Within r2SCAN+rVV10, the Pt(001)/P4mm-PbTiO3(001)/Pt(001) junction in short circuit (17 cation planes thick, ending in TiO2, at -3% biaxial strain, fcc Pt strained to fit the film, abrupt single-domain model, planes counted from the interface that the polarization points away from) (remark: not checked against measurements) is found to have an out-of-plane polar cation-anion offset in cation plane 13 of 0.51 Å, an out-of-plane polar cation-anion offset in cation plane 14 of 0.73 Å, an out-of-plane polar cation-anion offset in cation plane 15 of 0.50 Å, an out-of-plane polar cation-anion offset in cation plane 16 of 0.75 Å and an out-of-plane polar cation-anion offset in cation plane 17 of 0.61 Å. Within RPBE at r2SCAN's lattice, the arsenic–oxygen complex (As_Ga–O_As) in AsGa (charge -1, Cs symmetry, local vibrational mode: the highest of 2, an asymmetric Ga-O-Ga stretch) (remark: may depend on the cell's size and k-points) is found to have a harmonic wavenumber of 523 cm-1. the reaction SiHOC(CH3)(CHC(CH3)(O))* → SiOC(CH3)(CHC(CH3)(O))* + H* on Ni/Si-terminated NiSi(111) was studied in r2SCAN+rVV10//rev-vdW-DF2 (remark: the same calculation in rev-vdW-DF2 missed its lab check; the saddle has no imaginary mode on a rigid slab; the saddle is mainly another motion than the bond's breaking), where its activation barrier from the adsorbed reactant equals 0.40 eV. Within CCSD(T)//ωB97X-D3(BJ), the gas-phase dissociation InMe(OH2) → In(OH2) + CH3 (remark: not checked against measurements) is found to have a bond dissociation energy at 0 K of 2.31 eV.